crystal, symmetry, theory, result
SrCuF4, I4_1/a, DFT-r2SCAN, NN Cu–F separation 1.89 angstrom; NN Sr–F separation 2.46 angstrom
SrCaMnRuO6, P2_1, r2SCAN+U, NN Mn–O separation 1.89 angstrom; NN Ru–O separation 1.94 angstrom; NN Ca–O separation 2.38 angstrom; NN Sr–O separation 2.45 angstrom
Sc4NbRh5, P4/mmm, DFT-r2SCAN, NN Sc–Rh separation 2.76 angstrom; NN Nb–Rh separation 2.77 angstrom
C5H4INO, P2_1/c, r2SCAN+rVV10, NN H–N separation 1.03 angstrom; NN C–H separation 1.08 angstrom; NN C–O separation 1.24 angstrom; NN C–N separation 1.34 angstrom; smallest carbon–carbon separation d_min 1.40 angstrom; NN C–I separation 2.08 angstrom
La2Cu3Si3, Amm2, DFT-r2SCAN, NN Cu–Si separation 2.37 angstrom; smallest silicon–silicon separation d_min 2.43 angstrom; NN La–Cu separation 3.15 angstrom; NN La–Si separation 3.16 angstrom
NiTe6O13, R-3, r2SCAN+U, NN Te–O separation 1.86 angstrom; NN Ni–O separation 2.06 angstrom
Cs3Ce2NpTe6, C2/m, r2SCAN+rVV10, NN Np–Te separation 3.19 angstrom; NN Ce–Te separation 3.21 angstrom; NN Cs–Te separation 3.80 angstrom
Ba4PaPu3O12, C2/m, DFT-r2SCAN, NN Pa–O separation 2.18 angstrom; NN Pu–O separation 2.22 angstrom; NN Ba–O separation 2.67 angstrom
Li2Cu3(SeO3)2(SeO4)2, C2/c, r2SCAN+U, NN Se–O separation 1.64 angstrom; NN Cu–O separation 1.90 angstrom; NN Li–O separation 1.98 angstrom
ilmenite-type LiTaO3, R-3, DFT-r2SCAN, NN Ta–O separation 1.91 angstrom; NN Li–O separation 2.14 angstrom
C6H11NO2, P-1, r2SCAN+rVV10, NN H–N separation 1.04 angstrom; NN C–H separation 1.09 angstrom; NN C–O separation 1.26 angstrom
Na2LaBiS4, P2/m, r2SCAN+rVV10, NN Bi–S separation 2.83 angstrom; NN La–S separation 2.88 angstrom; NN Na–S separation 2.90 angstrom
Ga, Cmcm, DFT-r2SCAN, smallest gallium–gallium separation d_min 2.70 angstrom
ScPdCuSn, F-43m, DFT-r2SCAN, NN Pd–Sn separation 2.80 angstrom; NN Sc–Cu separation 2.80 angstrom; NN Sc–Pd separation 2.80 angstrom
Ir2ZnIn, P4/mmm, DFT-r2SCAN, NN Ir–Zn separation 2.63 angstrom; NN Ir–In separation 2.76 angstrom
Sr3ScZr2As6, C2/m, r2SCAN+rVV10, NN Zr–As separation 2.76 angstrom; NN Sc–As separation 2.78 angstrom; NN Sr–As separation 3.08 angstrom
Sr2CuAg, P2_1/m, DFT-r2SCAN, NN Cu–Ag separation 2.69 angstrom; NN Sr–Ag separation 3.24 angstrom
Sr6PN2I3, C2/m, r2SCAN+rVV10, NN Sr–N separation 2.67 angstrom; NN Sr–P separation 2.95 angstrom; NN Sr–I separation 3.33 angstrom
BaLa2FeS5, I4/mcm, DFT-r2SCAN, NN Fe–S separation 2.27 angstrom; NN La–S separation 2.83 angstrom; NN Ba–S separation 3.38 angstrom
CuRhSe4, C2/m, DFT-r2SCAN, NN Cu–Se separation 2.33 angstrom; NN Rh–Se separation 2.44 angstrom
Rb2ZnSbH, P21/m, r2SCAN+rVV10, NN Zn–H separation 1.68 angstrom; NN Zn–Sb separation 2.61 angstrom; NN Rb–H separation 2.95 angstrom
Zn(H2PO2)2·H2O, P2_1/c, DFT-r2SCAN, NN H–O separation 0.98 angstrom; NN H–P separation 1.40 angstrom; NN P–O separation 1.51 angstrom; NN Zn–O separation 2.04 angstrom
Sc2Pt3Si5, Cmc2_1, DFT-r2SCAN, NN Pt–Si separation 2.37 angstrom; NN Sc–Pt separation 2.68 angstrom; NN Sc–Si separation 2.78 angstrom
C6H18F4GeP2, P2_1/c, r2SCAN+rVV10, NN C–H separation 1.09 angstrom; NN C–P separation 1.80 angstrom; NN Ge–F separation 1.84 angstrom
Sr4Cu2Au5, P2/m, DFT-r2SCAN, smallest copper–copper separation d_min 2.37 angstrom; NN Cu–Au separation 2.56 angstrom; smallest gold–gold separation d_min 2.81 angstrom; NN Sr–Au separation 3.16 angstrom
CsNaCoBr4, P2_1/m, r2SCAN+U+rVV10, NN Co–Br separation 2.38 angstrom; NN Na–Br separation 2.86 angstrom; NN Cs–Br separation 3.45 angstrom
C14H10ClNO3S, P-1, r2SCAN+rVV10, NN C–H separation 1.08 angstrom; NN C–O separation 1.22 angstrom; smallest carbon–carbon separation d_min 1.38 angstrom; NN C–N separation 1.38 angstrom; NN O–S separation 1.44 angstrom; NN C–Cl separation 1.74 angstrom
La3Fe2C6, P2_1/m, DFT-r2SCAN, smallest carbon–carbon separation d_min 1.34 angstrom; NN Fe–C separation 1.77 angstrom; NN La–C separation 2.55 angstrom
Pd2Cu3Ag, P4/mmm, DFT-r2SCAN, NN Pd–Cu separation 2.57 angstrom; NN Cu–Ag separation 2.65 angstrom
Li2FeIn(P2O7)2, P1, r2SCAN+U, NN P–O separation 1.51 angstrom; NN Li–O separation 1.94 angstrom; NN Fe–O separation 1.95 angstrom; NN In–O separation 2.11 angstrom
Ag5Au3S4, P1, DFT-r2SCAN, NN Au–S separation 2.32 angstrom; NN Ag–S separation 2.52 angstrom
C14H21BrO3, P2_1, r2SCAN+rVV10, NN H–O separation 0.97 angstrom; NN C–H separation 1.09 angstrom; NN C–O separation 1.41 angstrom; smallest carbon–carbon separation d_min 1.52 angstrom; NN C–Br separation 2.01 angstrom